DFT results

LaMnSi (space group P4/nmm)
functional: DFT (PBEsol)
lowest ω_opt(Γ) (< 0 if imaginary): 86.01 cm⁻¹

Ta2CrFe (space group Fm-3m), +3% biaxial strain in the (001) plane
functional: DFT (PBEsol)
V/N: 14.6 Å³/atom